Simulation summary

[r2SCAN+SOC] ZnAu9Mg2 in P4/mmm, no. 123, neutral vacancy on the gold sublattice (site 1 of 4), 24-atom simulation cell: density of states within about 0.4 eV of the Fermi level = 0.275 states/eV per atom
[PBEsol] Rh4Y2MgP3 in C222, no. 21, arsenic incorporated on the phosphorus sublattice (8-fold site), 1 of 9 replaced (remark: doubtful: it relaxed to a cell whose proportions differ from the given one's by over 8%): density of states within about 0.4 eV of the Fermi level = 0.448 states/eV per atom
[BEEF-vdW] MnAu3Cu4 in Pmma, Zn substituting for Mn, 1 in 4: density of states within about 0.4 eV of the Fermi level = 0.362 states/eV per atom, spin polarisation near the Fermi level = -18.68 %, net spin moment of the cell = 12.16 μB, largest spin moment on one atom = 3.863 μB
[vdW-DF-C09] Pd4Hf3Ge2Si2 in C2/m, no. 12, neutral silicon-on-palladium antisite, 33-atom simulation cell: density of states within about 0.4 eV of the Fermi level = 0.393 states/eV per atom
[PBEsol] PdCa3Ba in Pm-3m, no. 221, nickel incorporated on the palladium sublattice, 1 of 8 replaced: density of states within about 0.4 eV of the Fermi level = 0.896 states/eV per atom
[PBEsol] Al5N4P in Imm2: density of states within about 0.4 eV of the Fermi level = 0.076 states/eV per atom
[PBEsol] YBCO-124 (Ba2YCu4O8), Li substituting for Cu (site 1 of 2), 25% Li: density of states within about 0.4 eV of the Fermi level = 0.621 states/eV per atom
[PBEsol] TaPd6Al in P4/mmm, neutral O interstitial, 32-atom cell: density of states within about 0.4 eV of the Fermi level = 0.328 states/eV per atom
[HSE06] MgIr2Sn2 in Pmmn, neutral Mg vacancy, 30-atom cell: density of states within about 0.4 eV of the Fermi level = 0.338 states/eV per atom
[r2SCAN] TiAu9 in C2/m, Pd substituting for Au (site 2 of 5), 1 in 27: density of states within about 0.4 eV of the Fermi level = 0.452 states/eV per atom
[rMS-RPBEl] D022 NbAl3 in I4/mmm, Hg substituting for Al (site 2 of 2), 1 in 27: density of states within about 0.4 eV of the Fermi level = 0.220 states/eV per atom
[r2SCAN+rVV10] ZnPt5As in P4/mmm, no. 123, aluminum incorporated on the arsenic sublattice, 1 of 4 replaced: density of states within about 0.4 eV of the Fermi level = 0.525 states/eV per atom
[HLE17] GaHf3N2 in P6_3/mmc, no. 194, sulfur incorporated on the nitrogen sublattice, 1 of 16 replaced: density of states within about 0.4 eV of the Fermi level = 0.364 states/eV per atom
[PBEsol] Ni5Pt3Fe4 in P4/mmm, no. 123, neutral vacancy on the platinum sublattice (next to 8 Fe and 4 Ni), 48-atom simulation cell: density of states within about 0.4 eV of the Fermi level = 1.152 states/eV per atom, spin polarisation near the Fermi level = -34.37 %, net spin moment of the cell = 59.09 μB, largest spin moment on one atom = 2.766 μB
[r2SCAN+D3(BJ)] NbZr2Hf2S10 in P3m1, no. 156, neutral vacancy on the hafnium sublattice (site 1 of 2), 45-atom simulation cell (remark: doubtful: the cells may differ in a second way, such as a distortion that only some of them made, so their differences needn't come from the stated change): density of states within about 0.4 eV of the Fermi level = 0.153 states/eV per atom
[LDA] Al5Cu3Ag2 in Cm, no. 8: density of states within about 0.4 eV of the Fermi level = 0.229 states/eV per atom
[r2SCAN+rVV10] BiSb2GaTe6 in Cm, no. 8, neutral vacancy on the tellurium sublattice (site 4 of 6), 30-atom simulation cell (remark: doubtful: the average over energy may be far from the value at the Fermi level itself, and can even change the other way): density of states within about 0.4 eV of the Fermi level = 0.282 states/eV per atom
[HSE06] Cd2Th in P6/mmm, no. 191: density of states within about 0.4 eV of the Fermi level = 0.640 states/eV per atom
[AM05] PtCoRuTa in Pmmm, no. 47, zinc incorporated on the cobalt sublattice, 1 of 8 replaced: density of states within about 0.4 eV of the Fermi level = 0.741 states/eV per atom
[mBEEF] HfTi5V2N4 in Pm, Mo substituting for V (site 1 of 2), 25% Mo: density of states within about 0.4 eV of the Fermi level = 0.532 states/eV per atom
[SCAN+rVV10] W2N3 in P63/mmc, S substituting for N (3-fold site), 1 in 24: density of states within about 0.4 eV of the Fermi level = 0.316 states/eV per atom
[PBEsol] Al5Cu4Ru in Cm, no. 8: density of states within about 0.4 eV of the Fermi level = 0.326 states/eV per atom
[MS0] Al2Ga6PNAs6 in Amm2, no. 38: density of states within about 0.4 eV of the Fermi level = 0.034 states/eV per atom
[LDA] Ti5Sb3 in I4/mcm: density of states within about 0.4 eV of the Fermi level = 1.039 states/eV per atom